crystal; symmetry; system; method; result; experiment
GaLiSi2SeS; P-3m1; -; an independent-particle absorption spectrum (r2SCAN+rVV10, shifted to HSE06's gap); "calculated energy of the absorption threshold above the fundamental gap 0.94 eV; birefringence Δn at 589 nm 0.085; n(589 nm) 2.99"; -
CdHgCs2F6; Fm-3m; gap: HSE06, wavelength: 589, thickness: 500; an independent-particle absorption spectrum (r2SCAN, shifted to HSE06's gap); "calculated energy of the absorption threshold above the fundamental gap 1.73 eV; n(589 nm) 1.63; birefringence Δn at 589 nm 0.000"; -
Ti6Ga2O13; C2/m; -; an independent-particle absorption spectrum (r2SCAN, shifted to HSE06's gap); "calculated energy of the absorption threshold above the fundamental gap 0.13 eV; birefringence Δn at 589 nm 0.055; n(589 nm) 2.44"; -
K3As4OBr2Cl4F7; P1; gap: HSE06, wavelength: 589, thickness: 500; an independent-particle absorption spectrum (r2SCAN, shifted to HSE06's gap); "calculated energy of the absorption threshold above the fundamental gap 0.01 eV; n(589 nm) 1.68; birefringence Δn at 589 nm 0.347"; -
BOF; Pca21; gap: G0W0, wavelength: 308, thickness: 500; an independent-particle absorption spectrum (r2SCAN, shifted to G0W0's gap); "calculated energy of the absorption threshold above the fundamental gap 0.65 eV; n(308 nm) 1.44; birefringence Δn at 308 nm 0.013"; -
BeZn2O3; Imm2; -; an independent-particle absorption spectrum (r2SCAN, shifted to HSE06's gap); "calculated energy of the absorption threshold above the fundamental gap 0.06 eV; birefringence Δn at 589 nm 0.026; n(589 nm) 1.89"; -
TiSrO3; R-3c; gap: G0W0, wavelength: 193, thickness: 500; an independent-particle absorption spectrum (r2SCAN, shifted to G0W0's gap); "calculated energy of the absorption threshold above the fundamental gap 0.33 eV; n(193 nm) 2.02; birefringence Δn at 193 nm 0.023"; "TiSrO3 (Pm-3m): refractive index 2.49 (average index); TiSrO3 (phase not stated): size of the birefringence 0.001 (single crystal, 99% 18O-substituted, ferroelectric, approximate low-temperature maximum, zero field, rotating analyzer)"